DFT results

* barium tungsten indium oxide Ba2WInO6 (space group Fm-3m, no. 225), constrained to the Ba2WAlO6 lattice: GGA-PBEsol bulk modulus K 283 GPa
* zinc mercury telluride ZnHg2Te3 (space group Cmc21, no. 36): PET-MAD-S 1.6+D3(BJ) (machine-learned potential) bulk modulus K 44 GPa